Mo (space group Im-3m), [111] tensile test at a constant confining pressure of 4 GPa, other stresses relaxed, stress and strain measured from the hydrostatically compressed state | r2SCAN | transverse strain ε_[1-10] under an applied tensile strain of 1% -0.3 % | transverse strain ε_[1-10] under an applied tensile strain of 2.5% -0.8 % | transverse strain ε_[1-10] under an applied tensile strain of 5% -1.6 % | transverse strain ε_[1-10] under an applied tensile strain of 7.5% -2.3 % | transverse strain ε_[1-10] under an applied tensile strain of 10% -3.0 % | transverse strain ε_[1-10] under an applied tensile strain of 12.5% -3.7 %
GaP (space group F-43m), tensile loading in the [110] direction, uniaxial stress state | r2SCAN | transverse strain ε_⊥ orthogonal to [001] and the load under an applied tensile strain of 30% 0.5 % | transverse strain ε_⊥ orthogonal to [001] and the load under an applied tensile strain of 32.5% 0.3 %
WSi2 (space group I4/mmm), C11b structure, under a constant hydrostatic pressure of 4 GPa, in tension along [100], other stresses relaxed, stress and strain counted from the hydrostatic state | r2SCAN (remark: past the first instability in r2SCAN) | transverse strain ε_⊥ orthogonal to [010] and the load under an applied tensile strain of 15% -1.6 % | transverse strain ε_⊥ orthogonal to [010] and the load under an applied tensile strain of 16.2% -1.7 % | transverse strain ε_⊥ orthogonal to [010] and the load under an applied tensile strain of 17.5% -1.6 %
LiNbO3 (space group R3c), LiNbO3-type structure, in compression along [0001], other stresses relaxed | r2SCAN (remark: past the first instability in r2SCAN) | lateral strain ε_lat parallel to [2-1-10] at 18% axial shortening 5.0 % | lateral strain ε_lat parallel to [2-1-10] at 20% axial shortening 5.4 % | lateral strain ε_lat parallel to [2-1-10] at 22% axial shortening 5.6 % | lateral strain ε_lat parallel to [2-1-10] at 24% axial shortening 5.5 % | lateral strain ε_lat parallel to [2-1-10] at 26% axial shortening 5.4 % | lateral strain ε_lat parallel to [2-1-10] at 26.5% axial shortening 5.4 %
Ta (space group Im-3m), tensile loading in the [221] direction, uniaxial stress state | r2SCAN | transverse strain ε_[1-10] under an applied tensile strain of 15% -3.2 % | transverse strain ε_[1-10] under an applied tensile strain of 17.5% -3.5 % | transverse strain ε_[1-10] under an applied tensile strain of 20% -3.6 %
Al (space group Fm-3m), compressive loading in the [110] direction, uniaxial stress state | r2SCAN (remark: past the first instability in r2SCAN) | transverse strain ε_⊥ orthogonal to [001] and the load under an applied compressive strain of 25% 12.0 %
LiTaO3 (space group R3c), LiNbO3-type structure, in tension along [0001], other stresses relaxed | r2SCAN (remark: past the first instability in r2SCAN) | transverse strain ε_⊥ orthogonal to [2-1-10] and the load under an applied tensile strain of 15% -2.9 % | transverse strain ε_⊥ orthogonal to [2-1-10] and the load under an applied tensile strain of 17.5% -3.2 % | transverse strain ε_⊥ orthogonal to [2-1-10] and the load under an applied tensile strain of 20% -3.2 % | transverse strain ε_⊥ orthogonal to [2-1-10] and the load under an applied tensile strain of 22.5% -3.1 % | transverse strain ε_⊥ orthogonal to [2-1-10] and the load under an applied tensile strain of 25% -3.0 % | transverse strain ε_⊥ orthogonal to [2-1-10] and the load under an applied tensile strain of 27.5% -2.8 %
CoSi2 (space group Fm-3m), fluorite structure, [111] tension at a constant hydrostatic pressure of 8 GPa, other stress components relaxed, stress and strain relative to the hydrostatic state | r2SCAN | transverse strain ε_[1-10] under an applied tensile strain of 1% -0.3 % | transverse strain ε_[1-10] under an applied tensile strain of 2.5% -0.7 % | transverse strain ε_[1-10] under an applied tensile strain of 5% -1.5 % | transverse strain ε_[1-10] under an applied tensile strain of 7.5% -2.3 % | transverse strain ε_[1-10] under an applied tensile strain of 8.8% -2.7 % | transverse strain ε_[1-10] under an applied tensile strain of 9.4% -2.9 %
C (space group Fd-3m), [100] tensile test at a constant confining pressure of 4 GPa, other stresses relaxed, stress and strain measured from the hydrostatically compressed state | r2SCAN | transverse strain ε_⊥ orthogonal to [010] and the load under an applied tensile strain of 1% -0.1 % | transverse strain ε_⊥ orthogonal to [010] and the load under an applied tensile strain of 2.5% -0.2 % | transverse strain ε_⊥ orthogonal to [010] and the load under an applied tensile strain of 5% -0.4 % | transverse strain ε_⊥ orthogonal to [010] and the load under an applied tensile strain of 7.5% -0.5 % | transverse strain ε_⊥ orthogonal to [010] and the load under an applied tensile strain of 10% -0.6 % | transverse strain ε_⊥ orthogonal to [010] and the load under an applied tensile strain of 12.5% -0.5 %
TiN (space group Fm-3m), [111] tensile test under a steady hydrostatic tensile preload of 2 GPa, otherwise free to deform, stress and strain zeroed after preloading | r2SCAN (remark: past the first instability in r2SCAN) | transverse strain ε_[1-10] under an applied tensile strain of 45% -3.7 % | transverse strain ε_[1-10] under an applied tensile strain of 47.5% -4.0 %
MoSi2 (space group I4/mmm), C11b structure, in tension along [100], other stresses relaxed | r2SCAN | transverse strain ε_[010] under an applied tensile strain of 1% -0.2 % | transverse strain ε_[010] under an applied tensile strain of 2.5% -0.6 % | transverse strain ε_[010] under an applied tensile strain of 5% -1.1 % | transverse strain ε_[010] under an applied tensile strain of 7.5% -1.6 % | transverse strain ε_[010] under an applied tensile strain of 10% -2.1 % | transverse strain ε_[010] under an applied tensile strain of 12.5% -2.6 %
InP (space group F-43m), ordered alloy with gallium at a site fraction x = 1/4 on the indium sublattice, In3GaP4 (P-43m), uncharged cell, stretched in the [111] direction with all other strains free to relax | r2SCAN | transverse strain ε_[1-10] under an applied tensile strain of 13.2% -1.8 % | transverse strain ε_[1-10] under an applied tensile strain of 14.1% -1.8 % | transverse strain ε_[1-10] under an applied tensile strain of 14.6% -1.9 % | transverse strain ε_[1-10] under an applied tensile strain of 14.8% -1.9 % | transverse strain ε_[1-10] under an applied tensile strain of 15% -1.9 %
Ge (space group Fd-3m), [111] tensile test under a steady hydrostatic tensile preload of 2 GPa, otherwise free to deform, stress and strain zeroed after preloading | r2SCAN | transverse strain ε_[1-10] under an applied tensile strain of 15% -0.8 % | transverse strain ε_[1-10] under an applied tensile strain of 16% -0.8 % | transverse strain ε_[1-10] under an applied tensile strain of 17.5% -0.8 % | transverse strain ε_[1-10] under an applied tensile strain of 20% -0.7 %
Ti (space group P6_3/mmc), tensile loading in the [10-10] direction, uniaxial stress state | r2SCAN (remark: in r2SCAN the structure is unstable, or nearly so, even before it's strained; run without spin, though a magnetic state lies lower at the highest stress) | transverse strain ε_⊥ orthogonal to [-12-10] and the load under an applied tensile strain of 1% -0.3 % | transverse strain ε_⊥ orthogonal to [-12-10] and the load under an applied tensile strain of 2.5% -0.7 % | transverse strain ε_⊥ orthogonal to [-12-10] and the load under an applied tensile strain of 5% -1.5 % | transverse strain ε_⊥ orthogonal to [-12-10] and the load under an applied tensile strain of 7.5% -2.5 % | transverse strain ε_⊥ orthogonal to [-12-10] and the load under an applied tensile strain of 10% -3.9 % | transverse strain ε_⊥ orthogonal to [-12-10] and the load under an applied tensile strain of 12.5% -5.5 %
TiSi2 (space group Fddd), C54 structure, axes b < a < c, in compression along [001], other stresses relaxed | r2SCAN | lateral strain ε_lat parallel to [100] at 12% axial shortening 1.5 % | lateral strain ε_lat parallel to [100] at 14% axial shortening 1.9 %
AlN (space group P6_3mc), ordered alloy with manganese at a site fraction x = 1/8 on the aluminum sublattice, WZ structure, P3m1 Al7MnN8 cell, charge state q = 0, tension ∥ [0001], other σ_ij = 0 | r2SCAN | transverse strain ε_⊥ orthogonal to [2-1-10] and the load under an applied tensile strain of 1% -0.2 % | transverse strain ε_⊥ orthogonal to [2-1-10] and the load under an applied tensile strain of 2.5% -0.6 % | transverse strain ε_⊥ orthogonal to [2-1-10] and the load under an applied tensile strain of 5% -1.2 % | transverse strain ε_⊥ orthogonal to [2-1-10] and the load under an applied tensile strain of 7.5% -1.6 % | transverse strain ε_⊥ orthogonal to [2-1-10] and the load under an applied tensile strain of 10% -1.8 % | transverse strain ε_⊥ orthogonal to [2-1-10] and the load under an applied tensile strain of 12.5% -2.0 %
NiAl (space group Pm-3m), [111] tensile test at a constant confining pressure of 8 GPa, other stresses relaxed, stress and strain measured from the hydrostatically compressed state | r2SCAN (remark: past the first instability in r2SCAN) | transverse strain ε_[1-10] under an applied tensile strain of 15% -3.1 % | transverse strain ε_[1-10] under an applied tensile strain of 17.5% -3.6 % | transverse strain ε_[1-10] under an applied tensile strain of 20% -4.1 % | transverse strain ε_[1-10] under an applied tensile strain of 22.5% -4.6 % | transverse strain ε_[1-10] under an applied tensile strain of 25% -5.1 % | transverse strain ε_[1-10] under an applied tensile strain of 27.5% -5.6 %
TaN (space group P-6m2), structure type WC, tensile axis ∥ [10-11], other σ_ij = 0 | r2SCAN | transverse strain ε_⊥ orthogonal to [-12-10] and the load under an applied tensile strain of 1% -0.2 % | transverse strain ε_⊥ orthogonal to [-12-10] and the load under an applied tensile strain of 2.5% -0.5 % | transverse strain ε_⊥ orthogonal to [-12-10] and the load under an applied tensile strain of 5% -1.0 % | transverse strain ε_⊥ orthogonal to [-12-10] and the load under an applied tensile strain of 7.5% -1.6 % | transverse strain ε_⊥ orthogonal to [-12-10] and the load under an applied tensile strain of 10% -2.2 % | transverse strain ε_⊥ orthogonal to [-12-10] and the load under an applied tensile strain of 11.7% -2.8 %
Si (space group Fd-3m), ordered alloy with gallium at a site fraction x = 1/16 on the silicon sublattice, Si15Ga (F-43m), uncharged cell, stretched in the [111] direction with all other strains free to relax | r2SCAN | transverse strain ε_[1-10] under an applied tensile strain of 1% -0.3 % | transverse strain ε_[1-10] under an applied tensile strain of 2.5% -0.6 % | transverse strain ε_[1-10] under an applied tensile strain of 5% -1.1 % | transverse strain ε_[1-10] under an applied tensile strain of 7.5% -1.5 % | transverse strain ε_[1-10] under an applied tensile strain of 10% -1.7 % | transverse strain ε_[1-10] under an applied tensile strain of 12.5% -1.9 %
W (space group Im-3m), tensile loading in the [221] direction, uniaxial stress state | r2SCAN | transverse strain ε_[1-10] under an applied tensile strain of 30% -3.6 %
PtAl2 (space group Fm-3m), fluorite-type structure, in tension along [111], other stresses relaxed | r2SCAN | transverse strain ε_[1-10] under an applied tensile strain of 1% -0.3 % | transverse strain ε_[1-10] under an applied tensile strain of 2.5% -0.9 % | transverse strain ε_[1-10] under an applied tensile strain of 5% -1.7 % | transverse strain ε_[1-10] under an applied tensile strain of 7.5% -2.5 % | transverse strain ε_[1-10] under an applied tensile strain of 10% -3.4 % | transverse strain ε_[1-10] under an applied tensile strain of 12.5% -4.3 %
AlAs (space group F-43m), in tension along [100], other stresses relaxed | r2SCAN | transverse strain ε_⊥ orthogonal to [010] and the load under an applied tensile strain of 15% -3.6 % | transverse strain ε_⊥ orthogonal to [010] and the load under an applied tensile strain of 17.5% -3.9 % | transverse strain ε_⊥ orthogonal to [010] and the load under an applied tensile strain of 20% -4.2 % | transverse strain ε_⊥ orthogonal to [010] and the load under an applied tensile strain of 22.5% -4.4 % | transverse strain ε_⊥ orthogonal to [010] and the load under an applied tensile strain of 25% -4.6 % | transverse strain ε_⊥ orthogonal to [010] and the load under an applied tensile strain of 27.5% -4.7 %
RuAl (space group Pm-3m), tensile loading in the [211] direction, uniaxial stress state | r2SCAN (remark: run without spin, though a magnetic state lies lower at the highest stress) | transverse strain ε_[01-1] under an applied tensile strain of 1% -0.3 % | transverse strain ε_[01-1] under an applied tensile strain of 2.5% -0.8 % | transverse strain ε_[01-1] under an applied tensile strain of 5% -1.6 % | transverse strain ε_[01-1] under an applied tensile strain of 7.5% -2.4 % | transverse strain ε_[01-1] under an applied tensile strain of 10% -3.2 % | transverse strain ε_[01-1] under an applied tensile strain of 12.5% -3.9 %
Ir (space group Fm-3m), tensile loading in the [211] direction, uniaxial stress state | r2SCAN (remark: past the first instability in r2SCAN) | transverse strain ε_[01-1] under an applied tensile strain of 7.5% -1.4 % | transverse strain ε_[01-1] under an applied tensile strain of 10% -1.8 % | transverse strain ε_[01-1] under an applied tensile strain of 12.5% -2.2 % | transverse strain ε_[01-1] under an applied tensile strain of 15% -2.7 % | transverse strain ε_[01-1] under an applied tensile strain of 17.5% -3.1 %